Calculated properties

TiBiFe2O6 (space group R3) by PBE -> net magnetic moment μ 0.01 μ_B/atom
rhombohedral MnGeO₃ (space group R3c), at a pressure of 7.5 GPa by r²SCAN (remark: not the ground state) -> net magnetic moment μ 1.00 μ_B/atom